monoclinic Ni2Cu3Au3 (P2/m, #10); r2SCAN; density of states within about 0.2 eV of the Fermi level 0.566 states/eV per atom; spin polarisation near the Fermi level -44.02 %; largest spin moment on one atom 0.549 μB